First-principles data

Compound	Symmetry	Case	Method	Formation energy E_f [eV]
monoclinic La₆Ir₃Ag	No. 11	neutral vacant iridium site, Ir-rich conditions	DFT (r2SCAN)	2.1
monoclinic Rb₂AgAu₃I₈	No. 15	neutral vacant iodine site, I-rich conditions	r²SCAN+rVV10	1.0
triclinic Sr₄CoIr₃O₁₂	No. 2	neutral vacant oxygen site, O-rich conditions	DFT (r2SCAN)	2.9
rhombohedral ordered In₀.₅Al₀.₅O	No. 166	neutral vacant oxygen site, O-rich conditions	DFT (r2SCAN)	5.2
Zn2VO4	P4122	neutral O vacancy, O-rich	DFT (r2SCAN)	4.0
Y3Zr5N8	R-3m	neutral N vacancy, N-rich	DFT (r2SCAN)	4.0
monoclinic NaSbBr₄	No. 15	neutral vacant bromine site, Br-rich conditions	r²SCAN+rVV10	2.1
tetragonal Cu₂CdSnTe₄	No. 121	neutral vacant tellurium site, Te-rich conditions	r²SCAN+rVV10	1.9
orthorhombic Nb₄O₅	No. 65	neutral vacant oxygen site, O-rich conditions	DFT (r2SCAN)	6.0
triclinic Ga₂₇As₂₅N₂	No. 1	neutral vacant gallium site, Ga-rich conditions	DFT (r2SCAN)	3.0
rhombohedral ZnMnTi₂O₆	No. 146	neutral vacant titanium site, Ti-rich conditions	r²SCAN+U	9.5
rhombohedral ScInTe₂	No. 166	neutral vacant indium site, In-rich conditions	r²SCAN+rVV10	-0.2
hexagonal V₂InN	No. 194	neutral vacant indium site, In-rich conditions	DFT (r2SCAN)	1.7
cubic PrPd₃O₄	No. 223	neutral vacant oxygen site, O-rich conditions	DFT (r2SCAN)	2.6
tetragonal FeCo₄Al₃	No. 123	neutral vacant cobalt site, Co-rich conditions	DFT (r2SCAN)	1.3
orthorhombic CsLuCdTe₃	No. 63	neutral vacant cadmium site, Cd-rich conditions	r²SCAN+rVV10	2.4